First-principles data

crystal & space group & theory & result \\
\hline
orthorhombic ruthenium disulfide & Pnnm, No. 58 & r²SCAN & unsigned quadrupole coupling constant (QCC) of S 26.1 MHz; highest ν$_{NQR}$(S) 13.1 MHz \\
monoclinic B2 Ba1 Be2 O6 & C2/c, No. 15 & r²SCAN & unsigned quadrupole coupling constant (QCC) of Be 0.198 MHz; highest ν$_{NQR}$(Be) 0.106 MHz; V$_{zz}$(B) 2.87 ×10²¹ V/m²; electric field gradient asymmetry η at the boron nucleus 0.19; unsigned quadrupole coupling constant (QCC) of B 2.81 MHz; highest ν$_{NQR}$(B) 1.42 MHz \\
orthorhombic Ge1 O1 Yb3 & Pnma, No. 62 & r²SCAN & unsigned quadrupole coupling constant (QCC) of O 0.152 MHz; highest ν$_{NQR}$(O) 0.045 MHz \\
rhombohedral Al1 F6 Zn1 & R-3, No. 148 & r²SCAN & unsigned quadrupole coupling constant (QCC) of Al 0.173 MHz; highest ν$_{NQR}$(Al) 0.052 MHz; V$_{zz}$(F) 12.0 ×10²¹ V/m²; electric field gradient asymmetry η at the fluorine nucleus 0.50 \\
tetragonal Al1 Au1 Sc2 & P4/mmm, No. 123 & r²SCAN & unsigned quadrupole coupling constant (QCC) of Al 5.58 MHz; highest ν$_{NQR}$(Al) 1.68 MHz \\
hexagonal La1 Ni1 Rh1 & P-6m2, No. 187 & r²SCAN & unsigned quadrupole coupling constant (QCC) of Ni 16.8 MHz; highest ν$_{NQR}$(Ni) 8.39 MHz; V$_{zz}$(Rh) 0.56 ×10²¹ V/m²; electric field gradient asymmetry η at the rhodium nucleus 0.00 \\
TaSBr & F-43m & r²SCAN & unsigned quadrupole coupling constant (QCC) of S 1.91 MHz; highest ν$_{NQR}$(S) 0.956 MHz; V$_{zz}$(Br) -13.0 ×10²¹ V/m²; electric field gradient asymmetry η at the bromine nucleus 0.07; unsigned quadrupole coupling constant (QCC) of Br 97.3 MHz; highest ν$_{NQR}$(Br) 48.7 MHz \\
herbertsmithite (Cu$_{3}$Zn(OH)$_{6}$Cl$_{2}$) & - & r²SCAN+U & unsigned quadrupole coupling constant (QCC) of Zn 9.86 MHz; highest ν$_{NQR}$(Zn) 2.96 MHz; V$_{zz}$(O) 8.26 ×10²¹ V/m²; electric field gradient asymmetry η at the oxygen nucleus 0.68; unsigned quadrupole coupling constant (QCC) of O 5.11 MHz; highest ν$_{NQR}$(O) 1.42 MHz \\
orthorhombic B1 Pd1 Pt1 & Fdd2, No. 43 & r²SCAN & unsigned quadrupole coupling constant (QCC) of B 0.477 MHz; highest ν$_{NQR}$(B) 0.263 MHz \\
rhombohedral Ba1 Ca1 Se2 & R-3m, No. 166 & r²SCAN+rVV10 & unsigned quadrupole coupling constant (QCC) of Ca 0.562 MHz; highest ν$_{NQR}$(Ca) 0.121 MHz; V$_{zz}$(Se) -0.63 ×10²¹ V/m²; electric field gradient asymmetry η at the selenium nucleus 0.00 \\
ScTiO3 & R-3 & r²SCAN+U & unsigned quadrupole coupling constant (QCC) of Ti 41.7 MHz; highest ν$_{NQR}$(Ti) 8.94 MHz; V$_{zz}$(O) -2.02 ×10²¹ V/m²; electric field gradient asymmetry η at the oxygen nucleus 0.15; unsigned quadrupole coupling constant (QCC) of O 1.25 MHz; highest ν$_{NQR}$(O) 0.374 MHz \\
trigonal Ba3 Li2 O6 Pa1 & P-3m1, No. 164 & r²SCAN & unsigned quadrupole coupling constant (QCC) of O 1.73 MHz; highest ν$_{NQR}$(O) 0.517 MHz \\
tetragonal Ge1 Pd6 Sb1 & P4/mmm, No. 123 & r²SCAN & unsigned quadrupole coupling constant (QCC) of Sb 44.9 MHz; highest ν$_{NQR}$(Sb) 13.5 MHz \\
rhombohedral Ba2 La2 O12 W2 Zn1 & R-3, No. 148 & r²SCAN & unsigned quadrupole coupling constant (QCC) of La 3.64 MHz; highest ν$_{NQR}$(La) 0.781 MHz; V$_{zz}$(Zn) 2.85 ×10²¹ V/m²; electric field gradient asymmetry η at the zinc nucleus 0.00; unsigned quadrupole coupling constant (QCC) of Zn 8.41 MHz; highest ν$_{NQR}$(Zn) 2.52 MHz \\
Rb2Pd(IO3)6 & R-3 & r²SCAN & unsigned quadrupole coupling constant (QCC) of I 913 MHz; highest ν$_{NQR}$(I) 269 MHz \\
SrPd4Ge & C2/m & r²SCAN & unsigned quadrupole coupling constant (QCC) of Ge 22.7 MHz; highest ν$_{NQR}$(Ge) 3.69 MHz \\
monoclinic Cu1 Mg3 Sr1 & P2$_{1}$/m, No. 11 & r²SCAN & unsigned quadrupole coupling constant (QCC) of Cu 17.0 MHz; highest ν$_{NQR}$(Cu) 8.95 MHz \\
monoclinic Co1 Cu2 Se4 & C2/m, No. 12 & r²SCAN & unsigned quadrupole coupling constant (QCC) of Co 5.58 MHz; highest ν$_{NQR}$(Co) 1.19 MHz \\
PdZnAl3 & Cmce & r²SCAN & unsigned quadrupole coupling constant (QCC) of Zn 8.57 MHz; highest ν$_{NQR}$(Zn) 2.45 MHz \\
tetragonal Cr1 Pd1 V2 & P4/mmm, No. 123 & r²SCAN & unsigned quadrupole coupling constant (QCC) of Cr 8.19 MHz; highest ν$_{NQR}$(Cr) 4.09 MHz; V$_{zz}$(Pd) -2.99 ×10²¹ V/m²; electric field gradient asymmetry η at the palladium nucleus 0.00; unsigned quadrupole coupling constant (QCC) of Pd 47.8 MHz; highest ν$_{NQR}$(Pd) 14.3 MHz \\
orthorhombic Al1 B4 V1 & Immm, No. 71 & r²SCAN & unsigned quadrupole coupling constant (QCC) of Al 2.72 MHz; highest ν$_{NQR}$(Al) 0.803 MHz; V$_{zz}$(B) 0.91 ×10²¹ V/m²; electric field gradient asymmetry η at the boron nucleus 0.30; unsigned quadrupole coupling constant (QCC) of B 0.895 MHz; highest ν$_{NQR}$(B) 0.454 MHz \\
tetragonal Cr1 Ga5 La1 & P4/mmm, No. 123 & r²SCAN & unsigned quadrupole coupling constant (QCC) of Cr 3.66 MHz; highest ν$_{NQR}$(Cr) 1.83 MHz \\
Ag6InBi & P-6m2 & r²SCAN & unsigned quadrupole coupling constant (QCC) of Bi 154 MHz; highest ν$_{NQR}$(Bi) 25.7 MHz \\
LaNbRh2Bi2 & Pmn21 & r²SCAN & unsigned quadrupole coupling constant (QCC) of Nb 11.9 MHz; highest ν$_{NQR}$(Nb) 1.99 MHz \\
monoclinic In1 Ni2 Sn4 Y4 & C2/m, No. 12 & r²SCAN & unsigned quadrupole coupling constant (QCC) of In 156 MHz; highest ν$_{NQR}$(In) 25.7 MHz \\
C14H8Br2O2 & P21212 & r²SCAN+rVV10 & unsigned quadrupole coupling constant (QCC) of Br 541 MHz; highest ν$_{NQR}$(Br) 271 MHz \\
monoclinic Al1 Au8 In2 & C2/m, No. 12 & r²SCAN & unsigned quadrupole coupling constant (QCC) of Al 2.77 MHz; highest ν$_{NQR}$(Al) 0.738 MHz \\
tetragonal As1 La1 Ni2 Sb1 & P4/nmm, No. 129 & r²SCAN & unsigned quadrupole coupling constant (QCC) of Sb 48.8 MHz; highest ν$_{NQR}$(Sb) 14.6 MHz; V$_{zz}$(As) -9.76 ×10²¹ V/m²; electric field gradient asymmetry η at the arsenic nucleus 0.00; unsigned quadrupole coupling constant (QCC) of As 73.4 MHz; highest ν$_{NQR}$(As) 36.7 MHz \\
tetragonal La2 N1 Sc2 Si2 & I4/mmm, No. 139 & r²SCAN & unsigned quadrupole coupling constant (QCC) of N 0.886 MHz; highest ν$_{NQR}$(N) 0.664 MHz \\
tetragonal Mg1 Pt9 Ta2 & P4/mmm, No. 123 & r²SCAN & unsigned quadrupole coupling constant (QCC) of Ta 55.7 MHz; highest ν$_{NQR}$(Ta) 11.9 MHz \\
monoclinic Al2 Ba2 La1 P4 & C2/m, No. 12 & r²SCAN+rVV10 & unsigned quadrupole coupling constant (QCC) of La 75.0 MHz; highest ν$_{NQR}$(La) 16.1 MHz; V$_{zz}$(Al) -1.63 ×10²¹ V/m²; electric field gradient asymmetry η at the aluminum nucleus 0.17; unsigned quadrupole coupling constant (QCC) of Al 5.77 MHz; highest ν$_{NQR}$(Al) 1.72 MHz \\
trigonal Ba2 In1 Rh4 Sn1 & P-3m1, No. 164 & r²SCAN & unsigned quadrupole coupling constant (QCC) of In 531 MHz; highest ν$_{NQR}$(In) 88.6 MHz; V$_{zz}$(Sn) 13.3 ×10²¹ V/m²; electric field gradient asymmetry η at the tin nucleus 0.00 \\